According to DFT-r2SCAN, rhombohedral LaAlO3 (R-3c) has a minimum aluminum–oxygen bond distance d_min of 1.90 Å and a minimum lanthanum–oxygen bond distance d_min of 2.53 Å.

According to DFT-r2SCAN, the C15 LaMg2(111) surface (Fd-3m) (terminated by a half layer of Mg over La) has an average surface stress (f_xx + f_yy)/2 (positive in tension) of 0.1 N/m.

At the DFT-HSE06 level, an indium–nitrogen defect pair (In_{Ga}–N_{i}) in wurtzite gallium mononitride shows a double donor level (+1/+2) above E_v of 0.42 eV, a double donor level (+1/+2) below E_c of 2.78 eV, a donor level (0/+1) above E_v of 1.97 eV and a donor level (0/+1) below E_c of 1.23 eV.

According to r2SCAN with HSE06 band edges, a fluorine atom occupying an oxygen lattice site in Sr2(NO3)(OH)3 (P-62m) (Wyckoff position 3f (0.81, 0, 0)) has an acceptor level (−1/0) above E_v of 2.84 eV and an acceptor level (−1/0) below E_c of 1.91 eV.

According to r2SCAN+rVV10, the C7H7KO6S(001) surface (P-1) (terminated by 2 O over K) has a perpendicular relaxation of the outermost oxygen atoms away from the slab's central plane of -0.02 Å.

According to DFT-HSE06, a substitutionally disordered alloy of La0.35Y0.65NbO4 (C2/c) has a theoretical band-gap energy of 5.3 eV.

According to DFT-HSE06, an iridium atom occupying a hafnium lattice site in hafnium(IV) oxide (HfO2) (Pca21) has a ZPL (e⁻ capture at q = 0) of 3.56 eV, a reorganisation energy λ for electron capture by a centre of charge 0 of 0.99 eV, a mean phonon energy E_ph for capture of an electron by the 0 charge state of 72 meV, a lower bound on the HR factor for electron capture at charge 0 of 13.7, a classical CC-diagram barrier to nonradiative electron trapping by a defect of charge 0 of 1.69 eV and a PL band maximum ħω_max for radiative capture of a CBM electron in charge state 0 of 2.58 eV.

At the DFT-r2SCAN level, the ullmannite-type BiIrSe(110) surface (terminated by a half layer of Se over Ir) shows a surface energy per unit area of 1.2 J/m2.